Compound	Symmetry	Method	Direct optical absorption onset E_onset at 1 μm⁻¹ [eV]	Calculated offset of the absorption onset above the band gap [eV]	Direct optical absorption onset E_onset at 10 μm⁻¹ [eV]	Absorption coefficient at 589 nm from direct transitions [per μm]	Maximum theoretical PV efficiency for a 0.5-micrometer-thick absorber (direct absorption only) [%]
F6S2SnZn3	P-3m1	r2SCAN shifted to the HSE06 gap	4.74	0.20	5.27	0.00	0.0
Rb2TcF7	Pmmn	r2SCAN shifted to the HSE06 gap	3.94	0.02	6.49	0.00	0.0
Ba2S3Zn	Pnma	r2SCAN+rVV10 shifted to the HSE06 gap	3.33	0.33	3.99	0.00	1.7
Li2Mg3O6Ti	C2/m	r2SCAN shifted to the HSE06 gap	4.98	0.23	5.26	0.00	0.0